At the ωB97M-V/SMD//B3LYP-D4 with no outer waters level, [Cu(C2H3O2)3]²⁻ dissolved in water (distorted T-shaped, singlet, ligand bound by 3 carboxyl O; ligand, in any protonation state: acetate) shows a smallest Cu–O_carboxyl WBI of 0.07 and a WBI_max for Cu–O(carboxyl) of 0.21.